Computed values

HSE06 predicts that Ba2Al in C2/m has a density of states within about 0.2 eV of the Fermi level of 0.922 states/eV per atom.
PBEsol predicts that La2NiY in P4mm, tetragonal has a lowest optical phonon at the zone centre (negative if imaginary) of 49.68 cm⁻¹.
r2SCAN predicts that Hf3Ta2S5Se5 in P3m1 has a density of states within about 0.4 eV of the Fermi level of 0.310 states/eV per atom.
optB88-vdW predicts that Sn substituting for Si in BaCuAlSi2 in I-4m2 (1 in 10) has a density of states within about 0.4 eV of the Fermi level of 0.268 states/eV per atom.
PBEsol predicts that gold at the copper position (Au(Cu)) (next to 3 Co and 9 Cu) in CoCu in R-3m, rhombohedral (dopant: Au, 25%) has a density of states within about 0.4 eV of the Fermi level of 0.738 states/eV per atom, a spin polarisation near the Fermi level of -55.48 %, a net spin moment of the cell of 6.556 μB and a largest spin moment on one atom of 1.732 μB.
r²SCAN+rVV10 predicts that arsenic at the nitrogen position (As(N)) (site 1 of 2) in β-Cr2N in P-31m, trigonal (dopant: As, 11.1%) has a density of states within about 0.4 eV of the Fermi level of 0.849 states/eV per atom.
MACE-MPA-0 (machine-learned potential) predicts that NiTa in P4/nmm, tetragonal has a volume of 14.5 Å³ per atom.
AM05 gives a neutral zinc monovacancy (V(Zn)) in ordered Zr0.5Ti0.5Zn2 in F-43m, cubic (supercell size: 24 atoms, reference: pure elements) (remark: doubtful: it includes the strain energy of another functional's geometry) a formation energy of 2.31 eV.
PBEsol gives La3Pd (1 1 0) in Cmcm, orthorhombic (film thickness 3.7 Å) a surface energy of 1.01 J/m².
HSE06 predicts that indium at the zinc position (In(Zn)) (5-fold site) in Ca2Pt4SnZn3 in P-4m2, tetragonal (substitution level 1/12) (remark: doubtful: it includes the strain energy of another functional's geometry) has a substitution energy of 0.03 eV.
PET-MAD-S 1.6 (machine-learned potential) predicts that InPdPtY (1 1 0) in F-43m, cubic (film thickness 11.8 Å) has a surface energy of 1.00 J/m².
MACE-MPA-0 (machine-learned potential) predicts that nitrogen at the silicon position (N(Si)) (site 3 of 3) in Fe4Si3Ti in P4/mmm, tetragonal (substitution level 1/12) has a substitution energy of 2.63 eV.